{"formula": "gallium zinc oxide (amorphous, 2 Ga per 1 Zn)", "case": "O atom (bonded to 2 Ga and 1 Zn; 3.24 Å from the defect) at an O vacancy (charge 0; the missing O was bonded to 2 Ga and 1 Zn; nearest metals Ga at 1.4 Å, Ga at 1.7 Å, Zn at 2.1 Å, Ga at 3.5 Å and Ga at 3.8 Å)", "xc": "HSE06 on r2SCAN geometries", "remark": "such values missed their lab check; a learned potential made the glass", "C_Q (e²qQ/h) of ¹⁷O [MHz]": 3.27}